RbSr2CoO4 (Cmcm) by r2SCAN+U => magnetization M 0.0 Bohr magnetons per atom
trigonal Ni(BrO4)2·6H2O (P-3) by r2SCAN+rVV10 => effective mass of conduction electrons within the a–b plane 0.85 m_e, electron effective mass along c 0.78 m_e
PdAu2Sn3 (R-3c) by DFT-r2SCAN => ρλ figure of merit along the worst transport axis 13.6 ×10⁻¹⁶ Ω m²
monoclinic Y6Sb5Se (C2/m) by r2SCAN+rVV10 => width of the hyperbolic region 0.00 eV, ⟨ε_2^inter⟩ (800–2500 nm) 3.2
cubic MnPdZnGa intermetallic (F-43m) by DFT-r2SCAN => Mn 3d orbital occupancy per atom 5.6, centre of gravity of the occupied Mn 3d states with respect to the Fermi energy -3.51 eV, Pd 4d orbital occupancy per atom 9.4, centre of gravity of the occupied Pd 4d states with respect to the Fermi energy -3.82 eV, Zn 3d orbital occupancy per atom 10, centre of gravity of the occupied Zn 3d states with respect to the Fermi energy -7.91 eV
rhombohedral RbNaGa2H8 (rubidium sodium gallium hydride) (R-3) by DFT-r2SCAN => splitting of the top two valence bands 0.03 eV
Tl2CaSnO6 (R3), 119Sn Mössbauer spectrum by DFT-r2SCAN => isomeric shift of Sn referred to CaSnO3 or SnO2 0.19 mm/s, Sn quadrupole splitting -0.09 mm/s, principal EFG component V_zz at the Sn site 1.09 ×10²¹ V/m², EFG asymmetry parameter η at the Sn site 0.00
ZnNiAlO4 (C2/c) by r2SCAN+U => distance between the nearest aluminum and oxygen atoms 1.88 Å, distance between the nearest nickel and oxygen atoms 1.89 Å, distance between the nearest zinc and oxygen atoms 1.94 Å